bixbyite In2O3 (space group Ia-3, no. 206), molybdenum atom occupying an indium lattice site, charge +2, spin 1/2, on the In site with 6 O at a mean 2.19 Å, about C2 symmetry, nucleus: In with 6 O at 2.14 to 2.42 Å, 3.43 Å from the atom with the most spin, mean of 2 alike
functional: DD-PBE0 on HSE06 geometries
indium-115 quadrupole coupling constant eQV_zz/h: 216 MHz
Voronoi atomic spin population ρ: 0.003 electrons